{"formula": "tetragonal HfTiRh2As2", "sg": "No. 115", "xc": "DFT (LDA)", "highest zone-centre vibration of the computed cell [cm⁻¹]": 278.8}
{"formula": "orthorhombic BaZnCdO3", "sg": "No. 44", "xc": "DFT-PBEsol", "highest zone-centre vibration of the computed cell [cm⁻¹]": 542.8, "energy of mixing from BaZn2O3 and BaCd2O3 in the Immm structure [meV/atom]": 22.33}